First-principles data

We ran ωB97X-D3(BJ) on gaseous YCl3(NMe3)⁺ (doublet, in loosely held pieces, cation of: trichloro(trimethylamine)yttrium) and found that its Hirshfeld charge on the Y atom is 0.89 e, its Hirshfeld charge on each Cl atom is -0.26 e, its Hirshfeld spin population on the Y atom is 0.00 and its Hirshfeld spin population on each Cl atom is 0.00. When gaseous Y(NH2)(OEt)2⁺ (doublet, cation of: amidodiethoxoyttrium) is calculated with ωB97X-D3(BJ), the Hirshfeld charge on the Y atom is 1.09 e, the Hirshfeld charge on the amido ligand is 0.30 e, the Hirshfeld charge on each ethoxo ligand is -0.20 e, the Hirshfeld spin population on the Y atom is 0.04, the Hirshfeld spin population on the amido ligand is 0.95 and the Hirshfeld spin population on each ethoxo ligand is 0.